Q: What does DFT (r2SCAN) give for In2LiNaTe4 in I422, no. 97 (remark: doubtful: it includes the strain energy of another functional's geometry)?
A: The E_f is -0.68 eV/atom.

Q: What does DFT (PBEsol) give for the (100) surface of Si3C2Ge in Imm2 (6.4 Å film)?
A: The E_vac − E_VBM is 5.15 eV.

Q: What does PBEsol+D3(BJ) give for CdS2Zn in P-4m2, no. 115?
A: The calculated band gap is 1.44 eV.

Task: estimate the DFT (PBEsol) result for a neutral germanium-on-tin antisite defect (Ge_Sn) (next to 3 C and 1 Ge) in C4GeSi3Sn2 in Cm, no. 8 (30-atom simulation cell, with respect to the elemental phases) (remark: doubtful: it includes the strain energy of another functional's geometry).
Answer: formation energy -0.31 eV

Task: estimate the PBE0@PBE result for WMoO6 in Amm2.
Answer: calculated minimum direct energy gap 3.085 eV

Task: estimate the PET-MAD-S 1.6 (machine-learned potential) result for the CuKS2(100) surface in Cmcm, no. 63 (10.8 Å thick layer).
Answer: surface energy γ 0.23 J m⁻²

Task: estimate the DFT (PBE) result for the (010) surface of Ti5CN4 in Immm (4.3 Å film).
Answer: surface energy γ 1.41 J m⁻²

Q: What does HSE06@PBE give for the CsO(010) surface in Immm, no. 71 (9.5 Å thick layer)?
A: The calculated band gap is 2.57 eV.